First-principles data

Calculations on Fe1 Mo1 Ni1 Rh1 (I-4m2, no. 119) with r²SCAN yield a minimum Mo–Fe interatomic distance of 2.62 Å and a minimum Ni–Rh interatomic distance of 2.62 Å.
Calculations on Al2 Ni4 Y3 (C2/m, no. 12) with r²SCAN yield a minimum Ni–Al interatomic distance of 2.39 Å and a minimum Y–Ni interatomic distance of 2.75 Å.
With r²SCAN, we obtain for Sc8PtSn2 (C2/m) a minimum Sc–Pt interatomic distance of 2.66 Å and a minimum Sc–Sn interatomic distance of 2.96 Å.
With r2SCAN+U, we obtain for Cr1 Fe1 Mg1 O4 (P4122, no. 91) a minimum Fe–O interatomic distance of 1.90 Å, a minimum Cr–O interatomic distance of 1.97 Å and a minimum Mg–O interatomic distance of 2.05 Å.
Calculations on Pd(NO3)2·2H2O (P21/c) with r2SCAN+rVV10 yield a minimum H–O interatomic distance of 0.98 Å, a minimum N–O interatomic distance of 1.21 Å and a minimum Pd–O interatomic distance of 2.00 Å.
Calculations on CaY2S4 (Pnma) with r²SCAN yield a minimum Y–S interatomic distance of 2.65 Å and a minimum Ca–S interatomic distance of 2.98 Å.
Calculations on Al1 Mn8 V3 (P3m1, no. 156) with r²SCAN yield a nearest-neighbour Mn–Mn distance of 2.35 Å, a minimum V–Mn interatomic distance of 2.67 Å and a minimum Mn–Al interatomic distance of 2.74 Å.
With r2SCAN+rVV10, we obtain for Cu2 K1 Sb2 Y1 (P-3m1, no. 164) a minimum Cu–Sb interatomic distance of 2.55 Å, a minimum Y–Cu interatomic distance of 3.07 Å and a minimum K–Sb interatomic distance of 3.59 Å.
With r²SCAN, we obtain for Al10 Cr2 Mg1 (Cmcm, no. 63) a minimum Cr–Al interatomic distance of 2.57 Å, a nearest-neighbour Al–Al distance of 2.68 Å and a minimum Mg–Al interatomic distance of 3.10 Å.
Calculations on Cu1 La3 Ni8 (R3m, no. 160) with r²SCAN yield a nearest-neighbour Ni–Ni distance of 2.46 Å, a minimum Ni–Cu interatomic distance of 2.71 Å and a minimum La–Ni interatomic distance of 2.78 Å.
With r²SCAN, we obtain for LaPdCu (P-6m2) a minimum Pd–Cu interatomic distance of 2.53 Å and a minimum La–Pd interatomic distance of 3.19 Å.
Calculations on Mn2 Ni1 Te4 (Fd-3m, no. 227) with r²SCAN yield a minimum Ni–Te interatomic distance of 2.48 Å and a minimum Mn–Te interatomic distance of 2.77 Å.
Calculations on Be1 Ge1 O4 Rb2 (Fddd, no. 70) with r²SCAN yield a minimum Be–O interatomic distance of 1.67 Å, a minimum Ge–O interatomic distance of 1.76 Å and a minimum Rb–O interatomic distance of 2.97 Å.
With r2SCAN+U, we obtain for Cl5 Na2 Np1 (Cmcm, no. 63) a minimum Np–Cl interatomic distance of 2.69 Å and a minimum Na–Cl interatomic distance of 2.75 Å.
Calculations on YCu2Ge (Cmcm) with r²SCAN yield a nearest-neighbour Cu–Cu distance of 2.45 Å, a minimum Cu–Ge interatomic distance of 2.54 Å and a minimum Y–Cu interatomic distance of 2.91 Å.
With r²SCAN, we obtain for Ni2 Pt9 Ti1 (P4/mmm, no. 123) a minimum Ni–Pt interatomic distance of 2.68 Å, a nearest-neighbour Pt–Pt distance of 2.73 Å and a minimum Ti–Pt interatomic distance of 2.74 Å.